C solute occupying an interstitial site at a Σ75 (3 -4 0)/(2 -11 10) asymmetric boundary in bcc Mo, θ = 52.2°, site ranked 57 of 140 by stability with a machine-learned interatomic potential (1 = most stable), 0.67 solute atoms/nm² by DFT-PBEsol (remark: not checked against measurements) => segregation energy vs. lowest-energy bulk site in Mo (E_seg < 0: bound) -1.15 eV